According to DFT-r2SCAN, trigonal barium borophosphate (space group P3₂21) has a modulus of elasticity in shear of 47 GPa and a Young modulus of 119 GPa.

At the DFT-r2SCAN level, Sc3Si5 (space group P-62m) shows a modulus of elasticity in shear of 79 GPa and a Young modulus of 188 GPa.

According to DFT-r2SCAN, orthorhombic TaReSi (space group Pnma) has a modulus of elasticity in shear of 108 GPa and a Young modulus of 284 GPa.

According to DFT-r2SCAN, tetragonal Sc₄ZrN₅ (space group I4/m) has a modulus of elasticity in shear of 173 GPa and a Young modulus of 414 GPa.